Formula & Space group & Case & Functional & Remark & Result & experimental value \\
\hline
CuPdAsSe & #129 & - & LDA (VWN) & - & density of states within about 0.2 eV of the Fermi level 0.346 states/eV per atom & - \\
BiMg4AsN6 & #8 & - & DFT-PBEsol & doubtful & static dielectric constant 10.7 & - \\
Ag3SO4F & P-43m & - & DFT-PBEsol & - & elastic constant C44 3.16 GPa; Poisson's ratio (Hill average) 0.477; longitudinal speed of sound in a polycrystal 3.646 km/s; transverse speed of sound in a polycrystal 0.763 km/s; elastic Debye temperature 108.9 K & - \\
In2IClBr4 & #1 & - & r²SCAN+D3(BJ) & - & lattice constant a 6.683 Å; lattice constant b 6.817 Å; lattice constant c 6.860 Å; density 4.553 g/cm³; mean distance to the nearest neighbour 2.665 Å & - \\
SiSn & #156 & ε_biax = -1.2% in the (10-10) plane & GFN1-xTB (tight binding) & - & energy relative to the unstrained cell 2.020 meV/atom; mean in-plane stress, positive in tension -1.002 GPa & - \\
AgCo2La & #123 & - & WC & - & density of states within about 0.2 eV of the Fermi level 1.232 states/eV per atom; mean Fermi velocity 2.155 10⁵ m/s; spin polarisation near the Fermi level -82.56 %; largest spin moment on one atom 0.783 μB & - \\
Cd2MgSTe2 & #119 & - & PET-OMAD-S (machine-learned potential) & - & formation energy -0.58 eV per atom & - \\
HfTiS2Se2 & #164 & at a pressure of 6 GPa & PBEsol+DMFT & - & largest lasting moment of a d shell in the paramagnet 0.023 μB; largest instantaneous moment of a d shell 1.476 μB; mass enhancement of the quasiparticles 1.070 & - \\
Ir2InAl & P4/mmm & - & MS-PBEl & - & density of states within about 0.2 eV of the Fermi level 0.326 states/eV per atom; mean Fermi velocity 7.278 10⁵ m/s & - \\
WC & #11 & - & r²SCAN-L & - & calculated band gap 0.00 eV & WC (P-6m2): band gap = 0 eV (a metal, no gap) \\
Y2Si2O7 & #227 & - & DFT-r2SCAN & - & calculated smallest direct gap 5.650 eV & - \\
CuTiGe & #129 & using the ZrCuGe cell parameters & BLYP & - & density of states within about 0.2 eV of the Fermi level 0.640 states/eV per atom & - \\
cubic perovskite SrSiO3 & - & - & DFT-r2SCAN & - & calculated band gap 3.77 eV & - \\
GaLaLi2O4 & #121 & - & HSEsol & without LO-TO splitting & highest zone-center phonon frequency 646 cm⁻¹ & - \\
WMo & P21/m & - & DFT-r2SCAN & - & resistivity at 300 K 5.4 μΩ cm & - \\
Ti4C3N & #123 & - & vdW-DF-cx & doubtful: it includes the strain energy of another functional's geometry & formation energy -1.25 eV per atom & - \\